Calculated properties

crystal	symmetry	functional	largest clamped Pockels coefficient r [pm/V]	largest clamped n³r over the permittivity along the field [pm/V]	clamped n³r in the best direction [pm/V]
GaAl$_{4}$Sb$_{5}$	Imm2, orthorhombic	at 0 K, r2SCAN	2.97	8.81	109.0